Computed values

Crystal; Case; Method; Remark; Result
Rh (fcc) sigma-3 (111)[1-10] symmetric tilt grain boundary containing P; 1 solute atom per 0.75 nm²; r2SCAN meta-GGA; "not checked against measurements; the host has moments that may be an artifact"; segregation energy to the free surface, referenced to a substitutional solute in bulk Rh, most favourable site on either fracture surface (negative favours segregation) -1.88 eV
interfacial F in the Rh(111)/Ti-TiN(111) coincidence interface (Ti-terminated TiN); one impurity atom per 1.00 nm², near-coincidence match of 16:13 surface cells, in-plane rotation 13.9°, misfit accommodated by straining TiN -0.4% and -0.4%; r2SCAN meta-GGA; "not checked against measurements; an idealized interface, with no sites tried inside the TiN; the conductor would break within itself first"; free-surface segregation energy of a solute from a substitutional site in bulk Rh to the Rh fracture surface (negative if bound) -3.73 eV